Computed values

1. CdGeO3 in R-3c, rhombohedral: BEEF-vdW energy of formation -1.4 eV/atom
2. Ca2MoO5 in C2: SCAN (remark: doubtful: it includes the strain energy of another functional's geometry) energy of formation -2.9 eV/atom
3. bismuth gallium oxide BiGaO3 in R-3, rhombohedral: DFT-LDA (remark: doubtful: it relaxed to a cell whose proportions differ from the given one's by over 8%) energy of formation -1.8 eV/atom
4. osmium ruthenium selenide OsRu3Se8 in R-3, rhombohedral: mBEEF (remark: doubtful: it includes the strain energy of another functional's geometry) energy of formation -0.3 eV/atom
5. hafnium zirconium oxide HfZr3O in Pm-3m, cubic: TM energy of formation -1.2 eV/atom
6. MgZn5SSe5 in Cm, monoclinic: hybrid DFT (HSE06) energy of formation -0.8 eV/atom
7. TaNi2Cu intermetallic in Pmmm, orthorhombic: DFT (PBEsol) energy of formation -0.1 eV/atom
8. strontium palladium oxide SrPdO3 in P6_3mc, hexagonal: TPSS energy of formation -1.5 eV/atom
9. Ti2RhPtGa2 in P-6m2: r2SCAN+SOC energy of formation -0.8 eV/atom
10. Hf2ZrCN2 in P3m1: DFT (PBEsol) energy of formation -1.6 eV/atom
11. PdAuCoSn2 intermetallic in P3m1, trigonal: DFT (PBEsol) energy of formation -0.2 eV/atom
12. MgAs2O6 in P-31m: RPA@r2SCAN energy of formation -1.9 eV/atom
13. Mg3Pt2Au intermetallic in P4/mmm, tetragonal: DFT (PBEsol) energy of formation -0.7 eV/atom
14. TaW4 intermetallic in I4/m, tetragonal: MACE-MPA-0 (machine-learned potential) energy of formation -0.1 eV/atom
15. potassium silver phosphide K3Ag3P2 in R-3m, rhombohedral: DFT-LDA energy of formation -0.3 eV/atom
16. tantalum niobium nitride Ta2NbN3 in P6_3/mmc, hexagonal: hybrid DFT (HSE06) energy of formation -1.0 eV/atom
17. SiSeO in I212121: DFT (PBEsol) energy of formation -1.5 eV/atom
18. LiICl2 in P63/mmc: PBEsol+D4 energy of formation -1.2 eV/atom
19. lithium tin phosphide LiSnP in P3m1, trigonal: rev-vdW-DF2 energy of formation -0.3 eV/atom
20. TaRuNiCu in Pmmm: DFT (r2SCAN) energy of formation -0.2 eV/atom
21. LiBaOH in P4/nmm: MACE-MPA-0 (machine-learned potential) energy of formation -1.5 eV/atom
22. sodium cobalt oxide NaCoO2 in P4/nmm, tetragonal: DFT (r2SCAN) (remark: not the ground state) energy of formation -1.4 eV/atom
23. YRu2GeSi in I4mm, tetragonal: DFT (r2SCAN) energy of formation -0.9 eV/atom
24. HfSn2S4Se2 in P-3m1: rev-vdW-DF2 energy of formation -0.8 eV/atom
25. LuMoO4Br in P-1, triclinic: DFT (r2SCAN) energy of formation -2.6 eV/atom
26. Ag4Cu in I4/mmm: DFT (PBEsol) energy of formation 0.0 eV/atom
27. CuPt2Zn in I-4m2: PET-OMat-S (machine-learned potential) energy of formation -0.3 eV/atom
28. Mg4Pd3AuAl2 in C2: optB86b-vdW (remark: doubtful: it includes the strain energy of another functional's geometry) energy of formation -0.6 eV/atom
29. SrMgPdZn intermetallic in R3m, rhombohedral: DFT (PBEsol) energy of formation -0.4 eV/atom
30. rubidium aluminum bromide RbAlBr6 in P1, triclinic: DFT (PBEsol) energy of formation -1.2 eV/atom
31. Ta6NiPt3 intermetallic in Amm2, orthorhombic: PET-OMat-S (machine-learned potential) energy of formation -0.4 eV/atom
32. iridium nickel magnesium boride IrNi2MgB in P4/mmm, tetragonal: DFT (r2SCAN) energy of formation -0.3 eV/atom